DFT results

PBEsol (partly with r2SCAN force constants) + T-matrix and Boltzmann transport run on 4H-carborundum, Mg dopant on a C site (MgC), 4H structure, C(k) site, net charge +2, spin 2S = 2, Mg off-center after relaxation, free-carrier scattering omitted, 1E20 defects/cc (remark: the same calculation in r2SCAN missed its lab check on dopants that give free carriers; the defect's scattering is probably a little low; leaves out scattering by the defect's spin or reorientation; from a small supercell, whose images affect the defect strongly) finished: mean phonon-defect scattering rate (2 THz) = 1.9 ns⁻¹, mean phonon-defect scattering rate (3 THz) = 400 ns⁻¹, mean phonon-defect scattering rate (4 THz) = 28 ns⁻¹, mean phonon-defect scattering rate (6 THz) = 150 ns⁻¹, mean phonon-defect scattering rate (8 THz) = 210 ns⁻¹, mean phonon-defect scattering rate (12 THz) = 210 ns⁻¹
HISS run on diamond cubic elemental silicon, vacancy–Te defect pair (VSi–TeSi), μ_tot(q = 0) = 2 μB, μ_tot(q = -1) = 1 μB (remark: the spin is unsure; such values missed their lab check) finished: relaxation energy (charge 0, from the geometry of charge -1) = 0.21 eV, Huang Rhys factor (charge 0, from the geometry of charge -1) = 11, effective phonon energy (charge 0, along the 0/-1 configuration coordinate) = 18 meV, relaxation energy (charge -1, from the geometry of charge 0) = 0.18 eV, Huang Rhys factor (charge -1, from the geometry of charge 0) = 10, effective phonon energy (charge -1, along the 0/-1 configuration coordinate) = 17 meV
HSE06 on r2SCAN geometries run on amorphous indium gallium oxide with an atomic In:Ga ratio of 3:1, O atom (bonded to 3 In and 1 Ga; 2.40 Å from the defect) at interstitial H (charge +1; as a hydroxyl; nearest metals Ga at 2.4 Å, In at 2.5 Å, Ga at 2.5 Å, In at 2.6 Å and In at 3.3 Å) (remark: such values missed their lab check; a learned potential made the glass) finished: quadrupole coupling C_Q of ¹⁷O = -0.81 MHz
HISS run on nitrogen-on-oxygen substitutional defect in InGaZnO4 (amorphous, low density, 4.75 g/cm³), Fermi level at E_c, reference states 1/2 N2 and 1/2 O2, first shell of the O site before defect formation: Ga 1.88 Å, Zn 2.01 Å, In 2.26 Å, In 2.45 Å (remark: a learned potential made the glass; not checked against measurements, and a related check on crystals missed; a single hole may be bound too weakly; one site in one model) finished: formation energy (charge 0) = 4.53 eV
LC-ωPBE-D3(BJ)/SMD//B3LYP-D4 run on the aqueous cleavage of the Si-N bond of Si(NH2)3-N(SiH3)2 (a cluster model of silicon nitride) by acetic acid, 3 further explicit waters, etchant at 1 mol/L, associative path (remark: this method missed its lab check; probably overstates the barrier, as another protonated group would leave first; ωB97M-V's Si-N barriers are far below those from measured etch rates) finished: Gibbs energy barrier at 25 °C (largest rise from the reactants or any minimum reached first) = 112.2 kJ/mol, log10 of the Eyring rate per bond in s⁻¹ (25 °C, 1 mol/L of etchant) = -6.9
RPBE//rev-vdW-DF2 run on SiO* → O* + Si* step on silicon-terminated Mo3Si(110) (remark: not checked against measurements) finished: reaction energy (each species adsorbed separately) = 0.25 eV
rev-vdW-DF2//r2SCAN+rVV10 run on Si0.5Ge0.5(100)-(2×1) surface with one Cl on each dimer atom, after F has replaced 3.3 Cl per nm², removal of one surface atom as SiF(g), 1.23 nm² surface cell (remark: not checked against measurements; an upper bound; one random arrangement of the alloy) finished: removal energy (at the easiest site found, with any ligands taken from the surface) = 4.64 eV
PBE0-D3(BJ)//ωB97X-D3(BJ) run on gaseous BMe(AsH3), name: (arsine)(methyl)boron (remark: not checked against measurements; a ground state's spin is unsure) finished: vertical ionization energy = 7.56 eV, adiabatic ionization energy = 6.23 eV
GGA-PBEsol run on cubic ruthenium monoaluminide (RuAl) in Pm-3m, surface step running in the [011] direction on the (100) facet with aluminum termination, unreconstructed, one layer high, from the vicinal (6 -1 1) surface with terraces 12.6 Å wide, second lowest-energy edge termination in PBEsol at midway chemical potentials, whose least coordinated atom is Al with 4 neighbours, with 1 more Al atom per period than the crystal and its terraces would have, for the Al atom with 8 neighbours within 3.09 Å finished: outward displacement from the bulk site (normal to the vicinal surface) = -0.23 Å, mean change in its bond lengths from the bulk = -2.7 %
PBEsol on r2SCAN+rVV10 geometries run on slab model of the orthorhombic Pca21 HfO2 (001) surface (free-standing, 6 cation layers), polar axis [001], 1×2 slab with 2 OH⁻ added to the positively poled face and 2 H⁺ to the negatively poled face, 1 Hf replaced by Mg and 1 O removed per 52 Å² cell, Mg in the outermost cation layer of the negatively poled face (remark: not checked against measurements; sensitive to the arrangement of H) finished: change on doping in the vacuum-level step (polarization's positive face minus polarization's negative face) = -0.09 eV
GGA-PBEsol run on wurtzite AlN with Zn on 8.33% of the cation sites and Si on 8.33% of the cation sites, (0001) film at +3% biaxial strain, one quasi-random Al40Zn4Si4N48 cell, uniform polarization reversal through the layered hexagonal structure (remark: the same calculation in r2SCAN+rVV10 missed its lab check; real films switch at far lower fields) finished: intrinsic coercive field from the path's steepest slope (forward) = 22.9 MV/cm, intrinsic coercive field from the path's steepest slope (backward) = 23.4 MV/cm
r2SCAN-D4//ωB97X-D3(BJ) run on reaction TiF3(NH2)(g) + e⁻ → TiF2(NH2)(g) + F⁻(g) (remark: not checked against measurements) finished: thermochemical threshold energy at 0 K = 2.73 eV
r2SCAN on r2SCAN+rVV10 geometries run on NiSi(010) (clean surface, Pnma indexing, b = shortest axis), Br atom (bonded to Si; one of 3 alike) of intact adsorbed SiBr4, surface concentration Γ = 0.89 nm⁻² (remark: the thin slab distorts; the surface is metastable, as it has a lower form; at best metastable, as a reacted form is lower; a charge-transfer final state, so the main line may lie higher) finished: Bader charge of Br (with the core hole, counting its charge) = -0.06 e, adsorbate's gain of Bader electrons with the core hole (which overstates the charge transfer) = 0.84
ωB97X-D3(BJ) run on gaseous BCl3(AsH3)⁻, doublet, in loosely held pieces, anion of: (arsine)trichloroboron finished: zero-point energy = 0.831 eV, lowest harmonic wavenumber = 27 cm-1, highest harmonic wavenumber = 2505 cm-1
r²SCAN run on bixbyite diindium trioxide, C–C defect pair (CO–CO), ground-state structure at each charge state q (remark: not checked against measurements) finished: lowest principal value of the elastic dipole (positive if it expands the crystal) (charge +2, Fermi level at the valence band top) = 5.5 eV, middle principal value of the elastic dipole (positive if it expands the crystal) (charge +2, Fermi level at the valence band top) = 10.9 eV, highest principal value of the elastic dipole (positive if it expands the crystal) (charge +2, Fermi level at the valence band top) = 16.5 eV
ωB97M-V//r2SCAN+rVV10 run on amorphous SiO2 with 4.1 OH per nm², carrying the product of O-H* + MoCp2H2 → O-MoH(C5H5)2* + H2, reaction MoH(C5H5)2* + H2 → MoH2(C5H5)* + CpH, 1.45 nm² supercell (remark: not checked against measurements; one patch of a glass that a learned potential made; the precursor's own reaction is doubtful; the slab has a lower form) finished: reaction energy (from the separated reactants to the separated products) = 2.08 eV
r²SCAN run on amorphous In-Ga-Zn oxide (In:Ga:Zn = 4:2:3), In atom (neighbours O at 2.02, 2.10, 2.16, 2.18 and 2.20 Å; nearest metal Ga at 3.04 Å; 3.14 Å from the defect) at interstitial H (charge 0; as H on metal; nearest metals Zn at 1.8 Å, Ga at 2.6 Å, Zn at 2.8 Å, In at 2.8 Å and In at 3.1 Å) (remark: a learned potential made the glass; the structure isn't a minimum in HSE06; this method's Ga and In couplings were 30 to 70% too small in two measured radicals; the isotropic part lacks core polarization; this form is never the stable one in HSE06) finished: isotropic ¹¹⁵In hyperfine coupling = -29.9 MHz, principal ¹¹⁵In hyperfine value (smallest in size) = -29.2 MHz, principal ¹¹⁵In hyperfine value (middle in size) = -29.4 MHz, principal ¹¹⁵In hyperfine value (largest in size) = -31.0 MHz
r²SCAN run on amorphous In-Ga oxide (In:Ga = 1:5), In atom (neighbours O at 2.09, 2.12, 2.17, 2.22, 2.24 and 2.32 Å; nearest metal Ga at 3.21 Å; 3.74 Å from the defect) at an O vacancy holding one H (charge 0; as H on metal; the missing O was bonded to 1 In and 2 Ga; nearest metals In at 1.9 Å, Ga at 2.0 Å, Ga at 2.3 Å, Ga at 3.2 Å and Ga at 3.6 Å) (remark: a learned potential made the glass; this form is never the stable one in HSE06) finished: net s spin on the atom (in its PAW sphere) = -0.001 electrons, net p spin on the atom (in its PAW sphere) = -0.001 electrons, net d spin on the atom (in its PAW sphere) = 0.000 electrons
r2SCAN ΔSCF on r2SCAN+rVV10 geometries run on bare monoclinic HfO2(-111), Cl atom (in Cl4Si2; bonded to Si, and to Hf of the surface; one of 2 alike) of reacted Si2Cl6 (split into Cl4Si2 (on Hf and O) and 2 × Cl (on Hf)), coverage 0.76 per nm² (remark: not checked against measurements; other products may be lower) finished: core-level Cl 2p3/2 binding-energy shift (relative to Cl bonded to Si in gaseous Si2Cl6) = -0.67 eV, initial-state part of the Cl 2p3/2 shift (relative to Cl bonded to Si in gaseous Si2Cl6) = 0.48 eV, final-state (screening) part of the Cl 2p3/2 shift (relative to Cl bonded to Si in gaseous Si2Cl6) = -1.15 eV
r2SCAN with a full core hole run on amorphous phase of In-Ga-Zn-O with 5:1:3 cation stoichiometry, O atom (neighbours In at 2.07 Å (which has 5 O), In at 2.09 Å (6 O), In at 2.20 Å (6 O); 3.6 Å from the defect) at an O vacancy (charge 0; the missing O was bonded to 2 In, 1 Ga and 1 Zn; nearest metals In at 1.6 Å, In at 2.0 Å, Zn at 2.5 Å, Ga at 2.8 Å and Zn at 3.6 Å) (remark: such values missed their lab check; a learned potential made the glass) finished: shift of the onset of the O K-edge absorption (relative to the same atom without the defect) = -0.59 eV, shift of the centroid of the O K-edge absorption (relative to the same atom without the defect) = 0.13 eV
scalar-relativistic r2SCAN run on neutral He atom interacting with a neutral Ba atom in vacuum, lowest state identified, negative values mean the barium end is negative finished: dipole moment (2.4 Å apart) = -1.76 D, dipole moment (2.6 Å apart) = -1.86 D, dipole moment (2.8 Å apart) = -1.83 D, dipole moment (3 Å apart) = -1.70 D, dipole moment (3.25 Å apart) = -1.59 D, dipole moment (3.5 Å apart) = -1.30 D
r²SCAN run on Ge-doped polar orthorhombic Hf0.5Zr0.5O2 (Pca2₁) with Ge on 6.25% of cation sites, film constrained in plane to the (111) net of the polar phase, biaxially strained by -2%, own lowest-energy orientation, alloy modeled by one Hf15Zr15Ge2O64 SQS (remark: not checked against measurements) finished: shortest edge of the pseudocubic cell = 4.993 Å, middle edge of the pseudocubic cell = 5.035 Å, longest edge of the pseudocubic cell = 5.266 Å
binary-encounter-Bethe (BEB) theory on Hartree-Fock orbitals with an ωB97M-V threshold run on gaseous Pb(OH)3, name: trihydroxolead (remark: not checked against measurements; too low, as an outer core shell is left out) finished: peak total electron-impact ionization cross section = 8.61 Å², electron energy at the peak of the ionization cross section = 86 eV
RPBE//rev-vdW-DF2 run on surface reaction BH3(ads) + Cl(ads) → BH2(ads) + HCl(ads) on Mo(110) bearing 5.3 preadsorbed Cl per nm², surface cell area 1.12 nm² (remark: the layer rearranges into a higher form than its reference, and a lower one may exist) finished: activation barrier from the separately adsorbed reactants = 1.83 eV